First-principles data

Compound & Symmetry & System & Method & E(ε) − E(0) [meV/atom] & Shear stress τ [GPa] \\
\hline
Al4Ga3As7 & R3m & +2.25% shear strain between [1-100] and [0001] & PET-MAD-S 1.6 (machine-learned potential) & 1.324 & 0.822 \\